Computed values

LaYNb2O8 (space group P2) (ε_biax = -0.75% in the (100) plane) was studied in HSE06@PBE, where its calculated band gap equals 5.38 eV.

Within DFT (PBEsol), Ga2AlPAs2 (space group C2) (ε_biax = +1.5% in the (001) plane) is found to have a mean electron mass of 0.08 electron masses.

zinc-blende CdTe (space group F-43m) (+2.4% uniaxial strain along [001]) was studied in DFT (PBEsol), where its density equals 5.859 g/cm³, its mean distance to the nearest neighbour equals 2.807 Å, its shortest distance from Te to its first shell of neighbours equals 2.807 Å, its longest distance from Te to its first shell of neighbours equals 2.807 Å and its mean transverse strain equals -0.951 %. As measured, unstrained CdTe (cubic, F-43m) has a density of 5.86 g/cm³.

Within SevenNet-l3i5 (machine-learned potential), Cr2WHfN4 (space group P3m1) ((0001) plane strained biaxially by -3%, remaining dimensions unchanged) is found to have an energy relative to the unstrained cell of 27.05 meV/atom and a mean in-plane stress, positive in tension of -16.85 GPa.

Ge4SSeTe2 (space group Pm) (-0.8% biaxial strain in the (001) plane) was studied in rev-vdW-DF2, where its volume equals 24.9 Å³ per atom.

SrGeTi2O6 (space group P4mm) was studied in DFT (PBE), where its hole mass (harmonic mean over directions) equals 0.654 m_e.

Li2ScTaTe4 (space group P2/m) was studied in DFT (PBE), where its mean distance from the Te site to its 6 nearest neighbours equals 2.902 Å.

Within PBE+D3(BJ), ScAl2BN4 (space group Cm) (remark: doubtful) is found to have a mean electron mass of 1.23 electron masses.

A nanosheet of ordered In0.75Ga0.25Se (+2% equibiaxial in-plane strain) was studied in HSE06@PBE, where its calculated smallest direct gap equals 2.087 eV.

Within CHGNet 0.3.0 (machine-learned potential), Na2VOsO6 (space group R-3) is found to have an elastic constant C44 of 16.20 GPa, a Poisson's ratio (Hill average) of 0.378, a longitudinal speed of sound in a polycrystal of 5.362 km/s, a transverse speed of sound in a polycrystal of 2.377 km/s and an elastic Debye temperature of 359.2 K.

Sc2Ge2Se5 (space group P-3m1) was studied in LAK, where its calculated smallest direct gap equals 1.146 eV.

MgCu4S4Se (space group R3m) was studied in PW91, where its energy of formation equals -0.36 eV per atom.

Within DFT (PBEsol), PtNiTe2 (space group P-3m1) (-0.75% uniaxial strain along [1-100]) is found to have a density of states within about 0.2 eV of the Fermi level of 0.643 states/eV per atom.

In3AlO6 (space group R3) was studied in DFT (PBE), where its volume equals 12.0 Å³ per atom.

Within DFT (PBEsol), SnZnSi2O6 (space group C2/c) (ε_biax = +2.25% in the (100) plane) is found to have a volume of 13.8 Å³ per atom.

Within DFT (PBEsol), Si5C (space group I-4m2) (+2% strain applied along the [001] axis) is found to have a density of states within about 0.2 eV of the Fermi level of 0.081 states/eV per atom.

MoFeB2 (space group Pmc2_1) (ε_biax = -2% in the (100) plane) was studied in DFT (PBEsol), where its lattice constant a equals 3.023 Å, its lattice constant b equals 4.240 Å, its lattice constant c equals 5.556 Å, its density equals 8.089 g/cm³, its mean distance to the nearest neighbour equals 1.982 Å and its shortest distance from Mo to its first shell of neighbours equals 2.233 Å.

SnHfO4 (space group Cmmm) was studied in DFT (PBE), where its lowest optical phonon at the zone centre (negative if imaginary) equals 117.2 cm⁻¹, its mean electronic relative permittivity equals 4.526 and its long-wavelength refractive index (mean over directions) equals 2.127.

WSi2 (space group Fm-3m) was studied in DFT (PBEsol), where its density of states within about 0.2 eV of the Fermi level equals 0.784 states/eV per atom, its mean Fermi velocity equals 4.841 10⁵ m/s and its energy relative to the P6222 structure equals 857.0 meV/atom.

Within DFT (PBEsol), InGa4YN6 (space group P3m1) is found to have a lattice constant a of 3.325 Å, a lattice constant c of 16.35 Å, a density of 6.011 g/cm³, a mean distance to the nearest neighbour of 1.980 Å, a shortest distance from Ga to its first shell of neighbours of 1.924 Å and a longest distance from Ga to its first shell of neighbours of 2.015 Å.

HfSnSe4 (space group P4/mmm) (pressurized to 2 GPa) was studied in DFT (r2SCAN), where its lattice constant a equals 4.597 Å, its lattice constant c equals 6.814 Å, its density equals 7.071 g/cm³, its mean distance to the nearest neighbour equals 2.807 Å, its shortest distance from Sn to its first shell of neighbours equals 2.948 Å and its longest distance from Sn to its first shell of neighbours equals 2.948 Å.

K6MnO4 (space group P6_3mc) was studied in DFT (PBEsol), where its density equals 2.881 g/cm³, its mean distance to the nearest neighbour equals 2.368 Å, its lattice constant a equals 8.488 Å, its lattice constant c equals 6.531 Å and its mean distance from the K site to its 3 nearest neighbours equals 2.718 Å.

Within DFT-LDA, a sheet of BiSbSe3 (remark: doubtful) is found to have an electron affinity of 5.04 eV.

Ge5Si9 (space group R3m) was studied in GFN1-xTB (tight binding) (remark: doubtful: the gap is so narrow that the bands may be inverted), where its hole mass (harmonic mean over directions) equals 0.271 m_e.